The reaction O-[C4H12NSi]* + Mo(NMe2)4 → O-Mo(NMe2)3* + [C4H12NSi]NMe2 (Mo(NMe2)4 = tetrakis(dimethylamido)molybdenum) at a full inhibitor layer of bis(dimethylamino)dimethylsilane (bound by SiMe2(NMe2)2 + H* → SiC4H12N* + C2H7N; 2.1 per nm²) on amorphous SiO$_2$ film surface with an areal OH density of 4.1/nm² (1.45 nm² cell) was studied in r2SCAN+rVV10 (remark: not checked against measurements; its electronic state is in doubt; one patch of a glass that a learned potential made; the slab has a lower form), where its reaction energy with the products still adsorbed, referenced to the separated reactants equals 0.94 eV.
The reaction O-H* + MoCl5 → O-MoCl4* + HCl at a full inhibitor layer of bis(dimethylamino)dimethylsilane (bound by SiMe2(NMe2)2 + H* → SiC4H12N* + C2H7N; 2.0 per nm²) on β-Si$_3$N$_4$(0001) with 6.0 × 10¹⁴ cm⁻² OH and 6.0 × 10¹⁴ cm⁻² NH (1.50 nm² cell, gas at 10 Pa) was studied in transition-state theory on rev-vdW-DF2//r2SCAN+rVV10 (remark: not checked against measurements; the slab has a lower form; with estimated vibrations), where its Arrhenius activation energy of the reaction from the adsorbed state at 400 °C equals 2.38 eV, its log10(k/s⁻¹) from the adsorbed state at 400 °C equals -5.6 and its log10 of the reaction probability per impingement at T = 400 °C equals -18.7.
Within HSE06-D3(BJ)//r2SCAN+rVV10, the reaction [C6H6N]* + MoO2Cl2 → Cl* + [C6H6N]MoO2Cl at a full inhibitor layer of aniline (bound by aniline + OH* → C6H6N* + H2O; 4.9 per nm²), less one molecule per cell, on hydroxylated wurtzite ZnO(0001) (5.6 bridging OH/nm²) (1.44 nm² cell) (remark: not checked against measurements; an unconfirmed saddle; the polar slab has an unscreened field) is found to have a transition-state energy relative to the separated reactants of -0.75 eV and a transition-state energy relative to the adsorbed state of 0.07 eV.
The initial uptake of MoO2Cl2 with no inhibitor on monolayer-H-covered Co(0001) (fcc hollow sites) versus amorphous HfO$_2$ with 6.7 OH per nm² (precursor at 10 Pa) was studied in transition-state theory on r2SCAN+rVV10 (no better than guessing on published processes) (remark: this method missed its lab check on sticking probabilities; first steps on ideal surfaces, not a film's selectivity; one patch of a glass that a learned potential made; the limits are for a further step that takes 1 s or no time; this approach missed its lab check on selectivity), where its lower limit of the decimal logarithm of the uptake rate on Co covered with H relative to that on HfO$_2$ at 250 °C equals -24.6, its lower limit of the decimal logarithm of the uptake rate on Co covered with H relative to that on HfO$_2$ at 400 °C equals -22.7, its lower limit of the decimal logarithm of the uptake rate on Co covered with H relative to that on HfO$_2$ at 550 °C equals -21.5, its upper limit of log10 of the uptake rate on hydrogen-covered cobalt over that on HfO$_2$ at 250 °C equals -12.4, its upper limit of log10 of the uptake rate on hydrogen-covered cobalt over that on HfO$_2$ at 400 °C equals -10.3 and its upper limit of log10 of the uptake rate on hydrogen-covered cobalt over that on HfO$_2$ at 550 °C equals -8.9.
TiBr4 adsorbed on a full inhibitor layer of (dimethylamino)trimethylsilane (bound by SiMe3(NMe2) → SiC5H14N* + ½ H2; 1.9 per nm²) on clean Ru(0001) surface (1.57 nm² cell, gas at 10 Pa) was studied in transition-state theory on rev-vdW-DF2//r2SCAN+rVV10 (remark: not checked against measurements; it binds more strongly between the inhibitors; the adsorbed precursor is ionized, so this holds only at about one per cell; with estimated vibrations), where its base-10 logarithm of the equilibrium fractional coverage of the intact adsorbate at 400 °C, without reactions equals -9.1.
The reaction [C7H15F3NSi]* + MoCl5 → Cl* + [C7H15F3NSi]MoCl4* at a full inhibitor layer of (dimethylamino)dimethyl(3,3,3-trifluoropropyl)silane (bound by SiMe2(C2H4CF3)(NMe2) → SiC7H15NF3* + ½ H2; 2.0 per nm²) on clean Mo(110) surface (1.54 nm² cell, gas at 10 Pa) was studied in transition-state theory on r2SCAN+rVV10 (remark: not checked against measurements; from a constrained structure, not a true saddle; the adsorbed precursor is ionized, so this holds only at about one per cell; the top may be a constrained point on the way into the layer; with estimated vibrations), where its log10 of the site-normalised net rate (s⁻¹) at 250 °C, parallel reactions not considered equals 4.1, its log10 of the site-normalised net rate (s⁻¹) at 400 °C, parallel reactions not considered equals 4.1 and its log10 of the site-normalised net rate (s⁻¹) at 550 °C, parallel reactions not considered equals 4.0.
Within optB88-vdW//r2SCAN+rVV10, the reaction [C5H14NSi]* + Ru(EtCp)2 → EtCp* + [C5H14NSi]Ru(EtCp)* (Ru(EtCp)2 = bis(ethylcyclopentadienyl)ruthenium) at a full inhibitor layer of (dimethylamino)trimethylsilane (bound by SiMe3(NMe2) → SiC5H14N* + ½ H2; 2.0 per nm²) on clean Rh(111) surface (0.99 nm² cell) (remark: not checked against measurements; from a constrained structure, not a true saddle; its electronic state is in doubt; r2SCAN+rVV10's magnetism here may be an artefact) is found to have a transition-state energy relative to the separated reactants of 4.84 eV.
The reaction O-H* + HfCl4 → O-HfCl3* + HCl at a full inhibitor layer of 3-hexyne (bound by hexyne + H* → C6H11*; 3.1 per nm²), less one molecule per cell, on TiN(111), with a full layer of O in the places of the next N, and H on one O in three (1.62 nm² cell, gas at 10 Pa) was studied in transition-state theory on optB88-vdW//r2SCAN+rVV10 (remark: not checked against measurements; with estimated vibrations), where its k$_B$ T² d ln k$_{des}$/dT for the gaseous product at 250 °C equals 0.35 eV and its lg(k$_{des}$/s⁻¹) for gaseous product desorption, T = 250 °C equals 11.0.